First-principles data

formula, symmetry, system, functional, result
tantalum arsenide, No. 109, -1% (001) biaxial strain, DFT (PBE), total energy per atom referenced to zero strain 3.459 meV/atom; average in-plane stress (tensile positive) -3.099 GPa
Re2AgGa, P4/mmm, -, DFT (r2SCAN), heat of formation 0.67 eV per atom
ordered Cd0.6Hg0.4Te, No. 160, -, DFT (PBE), bulk modulus 35 GPa
Ga3PAs2, No. 156, +1% (0001) biaxial strain, PBE0@PBE, computed band gap 1.79 eV